Simulation summary

crystal  system  method  Ge-F distance at the transition state (a bond that the reaction forms) [Å]  Ge-H distance at the transition state (a bond that the reaction forms) [Å]  F-H distance at the transition state (a bond that the reaction breaks) [Å]  Ge-Ge distance at the transition state (a bond that the reaction breaks) [Å]  lower bound on the transition state's imaginary frequency [cm-1]
hydrogen-terminated germanium (110) with one Ge-H bond per top-layer atom  etch step (*Ge)(*GeH)2Ge(CH3) + HF(g) → (*Ge)(*GeH)GeF(CH3) + *GeH2 (HF breaking the Ge-Ge chain bond), 1.36 nm² surface cell  r2SCAN+rVV10  2.66  1.67  1.62  2.95  397